According to DFT-LDA, perovskite-phase BaTiO3 with Sr occupying 4 of the Ba sites and Hf occupying 4 of the Ti sites in 8 formula units (single SQS, relaxed to zero stress) (remark: not checked against measurements) has an energy relative to 0.5 perovskite BaTiO3 + 0.5 perovskite SrHfO3 of 65.0 meV per formula unit.